Computed values

crystal & symmetry & case & method & remark & IP [eV] \\
\hline
(010)-oriented Ba$_2$InPbP surface & P2$_1$/m & 4.7 Å slab & HSEsol & doubtful: this k-mesh is coarse for a metal & 2.52 \\
Mg2ZnN2 & I4/mmm & (110) surface, 11.1 Å film & GGA-PBEsol & - & 4.37 \\
(010)-oriented ZrTiTe$_3$ surface & P2$_1$/m & 7.6 Å slab & r²SCAN & - & 4.72 \\
(001)-oriented Tl$_2$ReCl$_2$Br$_4$ surface & C2/m & 5.9 Å slab & HSEsol & not the ground state & 6.81 \\